At the rev-vdW-DF2 level, Si in place of one Mo atom 2.3 Å below the Mo/Si-terminated tetragonal MoSi2(110) surface (optimized geometry has Si off its nominal site) (remark: this method missed its lab check on pure metals; metastable, as a structure with a displaced host atom lies lower) shows a substitutional formation energy E<sub>form</sub> (Si supplied by solid silicon, Mo removed to solid molybdenum) of 3.48 eV and an energy of the impurity at this site relative to the same kind of site 4.6 Å deep (negative means more stable here) of -0.93 eV.
According to RPBE on rescaled rev-vdW-DF2 geometries, a single aluminum solute atom on a substitutional site 1.2 Å below the (110) surface of rhodium (remark: the same calculation in rev-vdW-DF2 missed its lab check on pure metals) has a substitutional formation energy E<sub>form</sub> (Al supplied by solid aluminum, Rh removed to solid rhodium) of -2.08 eV.
According to r²SCAN+rVV10 on rescaled rev-vdW-DF2 geometries, O substituting for one Ir atom 0.7 Å beneath the stepped Ir(211) surface (optimized geometry has O off its nominal site) (remark: the same calculation in rev-vdW-DF2 missed its lab check on pure metals; metastable, as the impurity lies over 1 eV lower away from the site) has a substitution energy ΔE<sub>sub</sub> (O reservoir: H<sub>2</sub>O gas minus H<sub>2</sub>, Ir reservoir: solid Ir) of 2.18 eV and an energy of the impurity at this site relative to the same kind of site 4.6 Å deep (negative means more stable here) of -2.01 eV.
According to RPBE on rescaled rev-vdW-DF2 geometries, substitutional O at the Ni site 4.0 Å below the Ni/Si-terminated NiSi(111) surface (lattice parameters b < a < c, O moves off the lattice site on relaxation) (remark: the same calculation in rev-vdW-DF2 missed its lab check on pure metals; a whole plane shifted sideways, so it may depend on the slab's size) has a substitutional incorporation energy of O from H<sub>2</sub>O gas, with H<sub>2</sub> released and the displaced Ni placed in ferromagnetic solid Ni of 2.46 eV.
At the rev-vdW-DF2 level, the RhAl(110) slab with one Br atom substituted at the Rh site 2.3 Å below its Al/Rh-terminated surface (remark: this method missed its lab check on pure metals; metastable, as the impurity lies over 1 eV lower away from the site) shows a substitution energy ΔE<sub>sub</sub> (Br source: HBr gas minus 0.5 H<sub>2</sub>, Rh sink: solid Rh) of 4.64 eV and an energy of the impurity at this site relative to the same kind of site 4.3 Å deep (negative means more stable here) of -1.17 eV.
At the rev-vdW-DF2 level, a single gallium solute atom on a substitutional site 3.0 Å below the (100) surface of molybdenum (remark: this method missed its lab check on pure metals) shows a substitutional incorporation energy (Ga source: gaseous GaH<sub>3</sub> minus 3/2 H<sub>2</sub>, Mo sink: crystalline Mo) of -1.66 eV.
At the r²SCAN+rVV10 on rescaled rev-vdW-DF2 geometries level, substitutional Ni at the Al site 4.9 Å below the Al/Sc-terminated Al<sub>3</sub>Sc(111) surface (remark: the same calculation in rev-vdW-DF2 missed its lab check on pure metals) shows an energy of substituting an atom from ferromagnetic solid nickel for aluminum, with the removed atom going to solid aluminum of 0.15 eV.
According to RPBE on rescaled rev-vdW-DF2 geometries, the O_Ru substitutional defect in the outermost plane of the stepped Ru(10-15) facet (optimized geometry has O off its nominal site) (remark: the same calculation in rev-vdW-DF2 missed its lab check on pure metals) has a substitution energy ΔE<sub>sub</sub> (O reservoir: H<sub>2</sub>O gas minus H<sub>2</sub>, Ru reservoir: solid Ru) of 0.41 eV and an energy of the impurity at this site relative to the same kind of site 3.9 Å deep (negative means more stable here) of -3.52 eV.
At the RPBE on rescaled rev-vdW-DF2 geometries level, Br in place of one Ni atom 2.1 Å below the Al/Ni-terminated NiAl(110) surface (remark: the same calculation in rev-vdW-DF2 missed its lab check on pure metals; metastable, as a structure with a displaced host atom lies over 1 eV lower) shows a substitution energy with Br referenced to HBr(g) − ½ H<sub>2</sub>(g) and Ni to ferromagnetic bulk Ni of 4.54 eV and an energy of the impurity at this site relative to the same kind of site 4.2 Å deep (negative means more stable here) of -0.73 eV.
At the RPBE on rescaled rev-vdW-DF2 geometries level, In in place of one Si atom 4.4 Å below the Si-terminated C54-TiSi2(111) surface (axes a < b < c) (remark: the same calculation in rev-vdW-DF2 missed its lab check on pure metals; the clean surface is partly reconstructed) shows a substitutional incorporation energy (In source: gaseous InH<sub>3</sub> minus 3/2 H<sub>2</sub>, Si sink: crystalline Si) of 0.04 eV.
At the RPBE on rescaled rev-vdW-DF2 geometries level, the Ni_Ir defect 0.8 Å beneath the Si-terminated (011) surface of IrSi (lattice parameters b < a < c) (remark: the same calculation in rev-vdW-DF2 missed its lab check on pure metals) shows an energy of substituting an atom from ferromagnetic solid nickel for iridium, with the removed atom going to solid iridium of 0.04 eV and an energy of the impurity at this site relative to the same kind of site 3.5 Å deep (negative means more stable here) of -0.01 eV.
At the rev-vdW-DF2 level, the Cu_Mo defect 2.4 Å beneath the Si-terminated (110) surface of Mo<sub>3</sub>Si (remark: this method missed its lab check on pure metals) shows a substitutional formation energy E<sub>form</sub> (Cu supplied by solid copper, Mo removed to solid molybdenum) of 1.34 eV and an energy of the impurity at this site relative to the same kind of site 4.1 Å deep (negative means more stable here) of -0.39 eV.
At the RPBE on rescaled rev-vdW-DF2 geometries level, the P_Ru defect 1.3 Å beneath the Al-terminated (100) surface of RuAl (remark: the same calculation in rev-vdW-DF2 missed its lab check on pure metals; run without spin, though it may be magnetic; metastable, as the impurity lies over 1 eV lower away from the site) shows a substitutional incorporation energy (P source: gaseous PH<sub>3</sub> minus 3/2 H<sub>2</sub>, Ru sink: crystalline Ru) of 1.71 eV and an energy of the impurity at this site relative to the same kind of site 4.3 Å deep (negative means more stable here) of 0.51 eV.
At the rev-vdW-DF2 level, P in place of one Cu atom in the top plane of the Cu(110) surface (remark: this method missed its lab check on pure metals) shows a substitutional incorporation energy (P source: gaseous PH<sub>3</sub> minus 3/2 H<sub>2</sub>, Cu sink: crystalline Cu) of -1.19 eV and an energy of the impurity at this site relative to the same kind of site 3.7 Å deep (negative means more stable here) of -1.07 eV.
According to r²SCAN+rVV10 on rescaled rev-vdW-DF2 geometries, one O solute atom at a substitutional site 3.4 Å under the FM Ni(100) surface (optimized geometry has O off its nominal site) (remark: the same calculation in rev-vdW-DF2 missed its lab check on pure metals) has a substitutional incorporation energy of O from H<sub>2</sub>O gas, with H<sub>2</sub> released and the displaced Ni placed in ferromagnetic solid Ni of 2.98 eV and an energy of the impurity at this site relative to the same kind of site 5.2 Å deep (negative means more stable here) of -0.01 eV.